Calculations on a single Co adatom on Ta(110) under 3% of biaxial tension with r2SCAN+rVV10 (remark: functionals disagree on its spin) yield a distance to the nearest Ta atom (at the easiest hop's saddle) of 2.41 Å, a height above the clean surface's outermost atom (at the easiest hop's saddle) of 1.84 Å, a Bader charge (at the easiest hop's saddle) of -0.48 e and a magnitude of its Hirshfeld spin moment (at the easiest hop's saddle) of 1.84 μB.
Calculations on an isolated Mn atom adsorbed on the bare Ta termination of θ-TaN(0001) with rev-vdW-DF2 yield a distance to the nearest Ta atom (at the easiest hop's saddle) of 2.59 Å, a height above the clean surface's outermost atom (at the easiest hop's saddle) of 2.08 Å, a Bader charge (at the easiest hop's saddle) of -0.03 e and a magnitude of its Hirshfeld spin moment (at the easiest hop's saddle) of 3.87 μB.